Simulation summary

We ran HSE06 on a Ti_Hf-Sc_Hf pair in ferroelectric orthorhombic hafnium(IV) oxide (charge 0, spin 1/2, about C1 symmetry, nucleus: Ti with 7 O at 1.98 to 2.28 Å, part of the defect, 2.03 Å from the atom with the most spin) (remark: not checked against measurements; a lower, rearranged state exists; the electron may be partly the host's own) and found that its ⁴⁷Ti QCC is 22.5 MHz and its η is 0.76.

When an H atom (neighbours Ga at 1.57 Å (which has 4 O); nearest O at 2.54 and 2.63 Å) at interstitial H (charge -1; as H on metal; nearest metals Ga at 1.6 Å, Ga at 2.7 Å, Ga at 2.9 Å, Zn at 3.2 Å and Zn at 3.4 Å) in amorphous multicomponent oxide with In, Ga and Zn cations in a mole ratio of 1:2:1 is calculated with LAK on r2SCAN geometries (remark: such values missed their lab check, which had only other elements; a learned potential made the glass; usually not the lowest form at this charge), the ²H NMR quadrupolar coupling parameter C_Q is 0.077 MHz and the quadrupole asymmetry parameter η is 0.06.